First-principles data

[r2SCAN] spinel Rh2CuSe4: interband imaginary permittivity ε″ at 3 eV = 11, interband imaginary permittivity ε″ at 5 eV = 6.1
[r2SCAN] tetragonal Pt2ThSi2 (P4/nmm): interband imaginary permittivity ε″ at 0.5 eV = 39, interband imaginary permittivity ε″ at 0.75 eV = 27, interband imaginary permittivity ε″ at 1 eV = 20, interband imaginary permittivity ε″ at 1.25 eV = 15, interband imaginary permittivity ε″ at 1.5 eV = 15, interband imaginary permittivity ε″ at 2 eV = 18
[r2SCAN] rhombohedral AlCu6 (R-3): interband imaginary permittivity ε″ at 0.5 eV = 67, interband imaginary permittivity ε″ at 0.75 eV = 28, interband imaginary permittivity ε″ at 1 eV = 15, interband imaginary permittivity ε″ at 1.25 eV = 9.0, interband imaginary permittivity ε″ at 1.5 eV = 5.7, interband imaginary permittivity ε″ at 2 eV = 5.1
[r2SCAN] tetragonal ZrMg3Sc4 (P4/mmm): interband imaginary permittivity ε″ at 3 eV = 9.9, interband imaginary permittivity ε″ at 5 eV = 6.0
[r2SCAN] tetragonal Ni9WSi2 (P4/mmm): interband imaginary permittivity ε″ at 3 eV = 17, interband imaginary permittivity ε″ at 5 eV = 8.4
[r2SCAN+rVV10] monoclinic Cu2Ba3As4 (C2/m): interband imaginary permittivity ε″ at 3 eV = 9.5, interband imaginary permittivity ε″ at 5 eV = 6.5
[r2SCAN+rVV10] monoclinic Ir3PdSe8 (C2/m): interband imaginary permittivity ε″ at 3 eV = 12, interband imaginary permittivity ε″ at 5 eV = 6.6
[r2SCAN] hexagonal SnGa5Mg5 (P-6m2): interband imaginary permittivity ε″ at 3 eV = 12, interband imaginary permittivity ε″ at 5 eV = 2.2
[r2SCAN] tetragonal Al2Fe4C (I4_1/amd): interband imaginary permittivity ε″ at 0.5 eV = 56, interband imaginary permittivity ε″ at 0.75 eV = 34, interband imaginary permittivity ε″ at 1 eV = 31, interband imaginary permittivity ε″ at 1.25 eV = 24, interband imaginary permittivity ε″ at 1.5 eV = 23, interband imaginary permittivity ε″ at 2 eV = 18
[r2SCAN] tetragonal RuSc2La (P4/mmm): interband imaginary permittivity ε″ at 3 eV = 12, interband imaginary permittivity ε″ at 5 eV = 6.8
[r2SCAN] tetragonal InPd14Sc (P4/mmm): interband imaginary permittivity ε″ at 3 eV = 12, interband imaginary permittivity ε″ at 5 eV = 5.8
[r2SCAN] tetragonal Al2Au2La (P4/nmm): interband imaginary permittivity ε″ at 3 eV = 7.3, interband imaginary permittivity ε″ at 5 eV = 8.7
[r2SCAN] hexagonal Rh3La (P6_3/mmc): interband imaginary permittivity ε″ at 3 eV = 17, interband imaginary permittivity ε″ at 5 eV = 8.8
[r2SCAN] tetragonal InNi4Ca2Sb3 (P-4m2): interband imaginary permittivity ε″ at 3 eV = 7.4, interband imaginary permittivity ε″ at 5 eV = 6.5
[r2SCAN] rhombohedral In2Ru3Nb2 (R-3m): interband imaginary permittivity ε″ at 3 eV = 30, interband imaginary permittivity ε″ at 5 eV = 12
[r2SCAN] SnRuSe (P21/c): interband imaginary permittivity ε″ at 0.5 eV = 52, interband imaginary permittivity ε″ at 0.75 eV = 24, interband imaginary permittivity ε″ at 1 eV = 18, interband imaginary permittivity ε″ at 1.25 eV = 13, interband imaginary permittivity ε″ at 1.5 eV = 12, interband imaginary permittivity ε″ at 2 eV = 13
[r2SCAN] MgRh4Sn6 (I-42m): interband imaginary permittivity ε″ at 0.5 eV = 32, interband imaginary permittivity ε″ at 0.75 eV = 26, interband imaginary permittivity ε″ at 1 eV = 17, interband imaginary permittivity ε″ at 1.25 eV = 13, interband imaginary permittivity ε″ at 1.5 eV = 15, interband imaginary permittivity ε″ at 2 eV = 16
[r2SCAN] orthorhombic PdY2Ge3 (Fmmm): interband imaginary permittivity ε″ at 3 eV = 16, interband imaginary permittivity ε″ at 5 eV = 8.4
[r2SCAN] monoclinic Pd2LaCa2 (P2_1/m): interband imaginary permittivity ε″ at 0.5 eV = 61, interband imaginary permittivity ε″ at 0.75 eV = 41, interband imaginary permittivity ε″ at 1 eV = 28, interband imaginary permittivity ε″ at 1.25 eV = 23, interband imaginary permittivity ε″ at 1.5 eV = 19, interband imaginary permittivity ε″ at 2 eV = 11
[r2SCAN+rVV10] LaY4As5 (C2/m): interband imaginary permittivity ε″ at 0.5 eV = 0.44, interband imaginary permittivity ε″ at 0.75 eV = 2.7, interband imaginary permittivity ε″ at 1 eV = 9.3, interband imaginary permittivity ε″ at 1.25 eV = 10, interband imaginary permittivity ε″ at 1.5 eV = 11, interband imaginary permittivity ε″ at 2 eV = 9.8
[r2SCAN] rhombohedral Al3ZnIr4 (R-3m): interband imaginary permittivity ε″ at 3 eV = 11, interband imaginary permittivity ε″ at 5 eV = 7.4
[r2SCAN] tetragonal In3Pd12Zr (P4/mmm): interband imaginary permittivity ε″ at 3 eV = 13, interband imaginary permittivity ε″ at 5 eV = 6.2
[r2SCAN+rVV10] monoclinic ZnIrBa3 (P2_1/m): interband imaginary permittivity ε″ at 0.5 eV = 41, interband imaginary permittivity ε″ at 0.75 eV = 35, interband imaginary permittivity ε″ at 1 eV = 20, interband imaginary permittivity ε″ at 1.25 eV = 14, interband imaginary permittivity ε″ at 1.5 eV = 14, interband imaginary permittivity ε″ at 2 eV = 12
[r2SCAN] tetragonal Mg8Sb (I4/mmm): interband imaginary permittivity ε″ at 3 eV = 6.1, interband imaginary permittivity ε″ at 5 eV = 1.4
[r2SCAN] monoclinic Zn8Au3La3 (C2/m): interband imaginary permittivity ε″ at 3 eV = 8.9, interband imaginary permittivity ε″ at 5 eV = 7.6
[r2SCAN] tetragonal Pt7HfSi2 (I4/mmm): interband imaginary permittivity ε″ at 0.5 eV = 20, interband imaginary permittivity ε″ at 0.75 eV = 26, interband imaginary permittivity ε″ at 1 eV = 28, interband imaginary permittivity ε″ at 1.25 eV = 19, interband imaginary permittivity ε″ at 1.5 eV = 20, interband imaginary permittivity ε″ at 2 eV = 27
[r2SCAN+rVV10] orthorhombic ZrAuTe2 (Amm2): interband imaginary permittivity ε″ at 3 eV = 13, interband imaginary permittivity ε″ at 5 eV = 9.6
[r2SCAN+rVV10] 3R graphite (carbon): interband imaginary permittivity ε″ at 0.5 eV = 19, interband imaginary permittivity ε″ at 0.75 eV = 13, interband imaginary permittivity ε″ at 1 eV = 9.7, interband imaginary permittivity ε″ at 1.25 eV = 8.0, interband imaginary permittivity ε″ at 1.5 eV = 6.9, interband imaginary permittivity ε″ at 2 eV = 5.7
[r2SCAN] SmCoSi3 (I4mm): interband imaginary permittivity ε″ at 3 eV = 17, interband imaginary permittivity ε″ at 5 eV = 12
[r2SCAN] monoclinic Y6C2O2N (C2/m): interband imaginary permittivity ε″ at 0.5 eV = 14, interband imaginary permittivity ε″ at 0.75 eV = 13, interband imaginary permittivity ε″ at 1 eV = 7.9, interband imaginary permittivity ε″ at 1.25 eV = 6.0, interband imaginary permittivity ε″ at 1.5 eV = 5.5, interband imaginary permittivity ε″ at 2 eV = 6.5
[r2SCAN] monoclinic GaAuSr2N (P2_1/m): interband imaginary permittivity ε″ at 3 eV = 6.4, interband imaginary permittivity ε″ at 5 eV = 5.5
[r2SCAN] orthorhombic Zn3PdY2 (Pmm2): interband imaginary permittivity ε″ at 3 eV = 4.6, interband imaginary permittivity ε″ at 5 eV = 7.2